Calculated properties

* VW2Cr3 (P4/mmm): DFT (r2SCAN) single-crystal elastic constant C11 452 GPa, single-crystal elastic constant C12 120 GPa, single-crystal elastic constant C13 116 GPa, single-crystal elastic constant C33 452 GPa, single-crystal elastic constant C44 88.4 GPa, single-crystal elastic constant C66 92.5 GPa